First-principles data

chalcopyrite GaCuS₂ by DFT (r2SCAN) (remark: signs depend on the cell's orientation) => piezoelectric coefficient d14 1.4 pC/N, piezoelectric coefficient d36 1.6 pC/N